{"compound": "wurtzite GaN", "space_group": "P63mc", "system": "Sc on Ga's site next to interstitial N, charge +2, spin 1/2, about Cs symmetry, nucleus: Ga with 4 N at 1.92 to 1.97 Å, 4.68 Å from the atom with the most spin, mean of 2 alike", "method": "PBEsol on HSE06 geometries", "remark": "the sign means little, as η is near 1", "C_Q(⁶⁹Ga) [MHz]": -9.63}
{"compound": "monoclinic gallium sesquioxide", "system": "Be atom occupying a Ga lattice site, charge 0, spin 1/2, on the Ga site with 4 O at a mean 1.84 Å, about Cs symmetry, nucleus: Ga with 6 O at 1.92 to 2.09 Å, 2.09 Å from the atom with the most spin, mean of 2 alike", "method": "r2SCAN on HSE06 geometries", "C_Q(⁶⁹Ga) [MHz]": 18.5, "atomic spin population (Voronoi partitioning) [electrons]": -0.007}